First-principles data

With HSE06@PBE, we obtain for the tetragonal rutile SnO2 (001) surface (6.4 Å thick film) a calculated direct gap E_g,dir of 2.486 eV. As measured, bulk SnO2 (rutile, P42/mnm) has a band gap of 3.7 eV.

Calculations on the beta-Ga2O3 (110) surface (C2/m) (12.0 Å thick film) with GGA-PBE yield a CBM depth below vacuum of 4.99 eV. When Ga2O3 (C2/m) is measured, the electron affinity is 4 eV (approximate).

Calculations on the FeSb2 (010) surface (Pnnm) (6.5 Å thick film) with GGA-PBE yield a mean nearest-neighbour distance of 2.552 Å, a z_max − z_min of the slab's atomic positions of 5.272 Å and a shortest interatomic distance of 2.542 Å.

Calculations on the (010) surface of marcasite FeTe2 (Pnnm) (9.2 Å film) with GGA-PBEsol (remark: doubtful) yield an E_vac − E_F of 4.75 eV.

Calculations on a sheet of Pt2S2SeTe (P3m1) (3 layers) with PBE+D3(BJ) yield a density of states within about 0.2 eV of the Fermi energy of 0.201 states/eV per atom.

Calculations on a (100) film of Zr3Si2 (~11 Å thick, outermost Si replaced by As) with r²SCAN yield a density of states within about 0.2 eV of the Fermi energy of 0.865 states/eV per atom.

With GGA-PBEsol, we obtain for the cubic SrSi2 (001) surface (8.1 Å thick film) a mean nearest-neighbour distance of 2.622 Å, a z_max − z_min of the slab's atomic positions of 6.908 Å and a shortest interatomic distance of 2.339 Å.

With SevenNet-0 (machine-learned potential), we obtain for a sheet of BC8 (middle one of the dopant pairs) an E_int of the pair (< 0 for attraction) of 0.270 eV.